DFT results

We ran WC on Au9In3Bi2Sb (R3) (remark: doubtful: it includes the strain energy of another functional's geometry) and found that its formation energy is 0.02 eV/atom.
We ran HSE06 on a (100) slab of AlAu$_{2}$Ca (Pnma) (11.2 Å film) and found that its work function is 4.22 eV.
When Bi$_{4}$PdRh (P4/mmm) is calculated with PET-OMat-S (machine-learned potential), the volume is 26.2 Å³/atom.
We ran r²SCAN+D3(BJ) on a free-standing 2D crystal of CuAsO$_{2}$ (P$\bar{1}$) (2 layers) and found that its hole mass (harmonic mean over directions) is 1.368 m_e.
We ran HSE06 on Hf$_{2}$PbSrO$_{6}$ (Cm) and found that its mean distance from Pb to its 6 nearest neighbours is 2.510 Å and its mean distance from Sr to its 6 nearest neighbours is 2.505 Å.
We ran PBEsol on a (101) slab of Bi$_{2}$Mn$_{2}$Ba (I4/mmm) (8.6 Å film) (remark: not the ground state) and found that its net magnetic moment is 1.50 μB/atom.
We ran r2SCAN on a (11$\bar{2}$0) slab of ordered Cd$_{0.6}$Hg$_{0.2}$Zn$_{0.2}$S (R3m) (4.1 Å film) and found that its electron affinity is 3.84 eV.
We ran PBEsol on MnAlSi (I4mm) and found that its lattice constant a is 3.000 Å, its lattice constant c is 7.936 Å, its density is 5.115 g/cm³, its mean distance to the nearest neighbour is 2.432 Å and its shortest distance between two atoms is 2.399 Å.
We ran vdW-DF3-opt2 on a (100) slab of CoNbGe (Pnma) (9.4 Å film) and found that its work function is 4.91 eV.
We ran HSE06 on Al$_{3}$Ni$_{5}$ (Pbam) and found that its calculated band gap is 0.00 eV.
When neutral antisite Ni on the Al sublattice (NiAl) (site 3 of 3) in Al$_{8}$NiY$_{2}$ (P4/mmm) (33-atom cell) is calculated with PBEsol, the density of states within about 0.4 eV of the Fermi level is 0.325 states/eV per atom.
When neutral antisite In on the Ga sublattice (InGa) (site 1 of 3) in ordered In$_{0.4}$Ga$_{0.6}$P$_{0.8}$As$_{0.2}$ (Cm) (30-atom cell) is calculated with sX-LDA, the calculated widest gap near the Fermi level is 0.751 eV and the calculated gap between filled and empty levels is 0.751 eV.
When WCoP$_{2}$ (P6$_{3}$/mmc) is calculated with PBEsol, the density of states within about 0.4 eV of the Fermi level is 0.402 states/eV per atom.
We ran r2SCAN on a (11$\bar{2}$0) slab of TlAg$_{2}$NaSe$_{2}$ (P$\bar{3}$m1) (6.7 Å film) and found that its ionization energy is 5.01 eV.
When a slab cut parallel to the (110) plane of PtZr$_{2}$Mg (about 12 Å thick, with In for the outermost Mg) is calculated with PBEsol, the density of states within about 0.2 eV of the Fermi level is 0.751 states/eV per atom.
When a substitutional W impurity at the vanadium site (W$_{\mathrm{V}}$) in VTi$_{5}$C$_{3}$ (Cmmm) (1 in 4) is calculated with HSE06, the density of states within about 0.4 eV of the Fermi level is 0.412 states/eV per atom.
When the (110) surface of pyrite-type GeN2 (Pa-3) (5.0 Å film) is calculated with HSE06, the work function is 5.00 eV.
When a (001) slab of Zr$_{3}$Mg (Pmmn) (11.0 Å film) is calculated with HSE12s, the calculated band gap is 0.00 eV.
We ran HSE06 on a substitutional Zr impurity at the Mo site (ZrMo) in A15 Mo$_{3}$Ge (Pm$\bar{3}$n) (1 in 24) and found that its substitution energy is -0.51 eV.
When GaPt$_{6}$Hf (P4/mmm) is calculated with rev-vdW-DF2, the density of states within about 0.4 eV of the Fermi level is 0.491 states/eV per atom.
When a neutral Ta vacancy defect (VTa) in Ta$_{2}$ZrK$_{3}$O$_{9}$ (P$\bar{3}$m1) (30-atom cell, from the pure elements) is calculated with MACE-MPA-0 (machine-learned potential), the formation energy is 17.14 eV.
We ran PBEsol on a (100) slab of MoAl$_{2}$O$_{6}$ (P4$_{2}$/mnm) (6.7 Å film) and found that its ionization energy is 7.15 eV.
We ran r²SCAN+D3(BJ) on a neutral Pt vacancy defect (VPt) (next to 4 Ir and 8 Pt) in Pt$_{5}$Ir$_{4}$ (I4/mmm) (27-atom cell) and found that its density of states within about 0.4 eV of the Fermi level is 1.236 states/eV per atom.
We ran BEEF-vdW on a substitutional Y impurity at the Sc site (YSc) in Ga$_{8}$RhSc$_{2}$ (Cmmm) (1 in 6) (remark: doubtful: it includes the strain energy of another functional's geometry) and found that its substitution energy is -0.19 eV.
When a (010) slab of CuLaSrTe$_{3}$ (P2$_{1}$/m) (8.7 Å film) is calculated with vdW-DF-cx, the ionization energy is 4.74 eV.
We ran HSE06 on a (11$\bar{2}$0) slab of Zn$_{2}$CdS$_{2}$Te (P3m1) (8.1 Å film) and found that its mean distance to the nearest neighbour is 2.387 Å, its distance between the film's outermost nuclei is 6.989 Å and its shortest distance between two atoms is 2.275 Å.
We ran r2SCAN on a (10$\bar{1}$0) slab of PtPdGe (P6$_{3}$mc) (3.5 Å film) (remark: doubtful) and found that its work function is 4.85 eV.
We ran SCAN on neutral antisite Te on the Rh sublattice (TeRh) in RhKTe$_{2}$ (R$\bar{3}$m) (28-atom cell, from the pure elements) (remark: doubtful: it includes the strain energy of another functional's geometry) and found that its formation energy is 2.23 eV.
When NiPdCo$_{4}$Fe$_{6}$ (P4mm) is calculated with PBEsol, the formation energy is 0.01 eV/atom.
We ran HSE06 on the (11-20) surface of CsAcS2 (R-3m) (11.1 Å film) and found that its mean distance to the nearest neighbour is 3.052 Å, its distance between the film's outermost nuclei is 9.294 Å and its shortest distance between two atoms is 2.841 Å.
When a neutral Mo vacancy (next to 1 Mo, 4 Ta and 3 W) in Ta3W2Mo4 (P-3m1) (36-atom cell, from the pure elements) is calculated with r2SCAN, the formation energy is 4.15 eV.
We ran LDA on HMgOF (Pmn2$_{1}$) and found that its mean electron effective mass is 0.45 m_e.